Computed values

| Compound | Case | Theory | Remark | Result |
|---|---|---|---|---|
| Si0.5Ge0.5(100)(2×1) with one H per dimer atom, after H-to-Cl exchange of 4.9 H/nm² | removal of one surface atom as GeCl4(g), surface unit cell of 1.23 nm² | HSE06//r2SCAN+rVV10 | not checked against measurements; an upper bound; one random arrangement of the alloy | energy of removal at the most favourable site found, using surface ligands where any are needed 6.51 eV |
| reaction Al(N(CH3)2)(CH3)2* → Al(N(CH3)2)(CH3)* + CH3* on Mo(111) | - | harmonic transition-state theory on RPBE//rev-vdW-DF2 | the saddle has no imaginary mode on a rigid slab | lg(k_fwd/s⁻¹) at 200 °C 7.4; lg(k_fwd/s⁻¹) at 300 °C 8.2; lg(k_fwd/s⁻¹) at 400 °C 8.9; log10 of the reverse rate constant in s⁻¹ at 300 °C, per site at unit coverages 8.1; log10 of the reaction probability per gas-surface collision at 300 °C 0.0 |
| gas-phase dissociation c-C3F6O⁺ (rearranged) → C3F5O (SMILES FC(F)(F)[C]1OC1(F)F) + F⁺ | parent molecule: hexafluoropropylene oxide | ωB97M-V//ωB97X-D3(BJ) | not checked against measurements | fragmentation energy at 0 K 11.84 eV |
| alpha-quartz silicon(IV) oxide | zinc substituting for silicon, total magnetization (μB): 1 for q = -1, 0 for q = -2 | DD-r2SCAN | - | mass-weighted structural difference ΔQ = (Σ mi ΔR_i²)^½ between charge states -1 and -2 3.32 amu^½ Å; largest atomic displacement between the -1 and -2 charge states 0.30 Å |
| the reaction C2H2* → 2 CH* on Rh(211) | - | RPBE//rev-vdW-DF2 | a much lower path may exist | Ea from the adsorbed reactant 1.06 eV; TS energy vs. gas-phase reactant -1.19 eV |
| perovskite SrTiO3 with 1 In for Ti and 1 interstitial H in 8 formula units | lowest arrangement found, stress-free, space group P1 | PBEsol | not checked against measurements | lowest optical phonon frequency at q = 0 (41-atom cell, no non-analytic correction) 45 1/cm; maximum optical phonon frequency at Γ (41-atom cell, LO–TO splitting neglected) 2680 1/cm |
| N2H4(ads) → NH2NH(ads) + H(ads) on Ru(0001) at a NH precoverage of 5.9 nm⁻² | 1.02 nm² surface supercell | optB88-vdW//rev-vdW-DF2 | the same calculation in rev-vdW-DF2 missed its lab check on clean surfaces' barriers | Ea from the adsorbed reactant 0.74 eV; ETS − E(separately adsorbed products) 1.25 eV; TS energy shift, covered minus clean surface, gas-referenced 0.28 eV |
| reaction of SiF(NH2)2(NHSiH3) with H2O in water to give SiH3(NH2) and SiF(OH)(NH2)2 | in pure water, 1 M undissociated molecules, continuum solvation only | LC-ωPBE-D3(BJ)/SMD//B3LYP-D4 | checked against only a few measurements | Gibbs free energy change for the reaction at 25 °C -35.8 kJ/mol |